DFT results

AgInTe2 (P21) was studied in DFT (PBEsol), where its E − E(Pna21 ordering) equals 27.88 meV per atom.